Computed values

When SrCa2ScSe4 [P2/m, monoclinic] is calculated with r2SCAN+rVV10, the formation energy is -2.1 eV per atom.
We ran r2SCAN+rVV10 on NpIBrF [R3m, rhombohedral] and found that its formation energy is -2.6 eV per atom.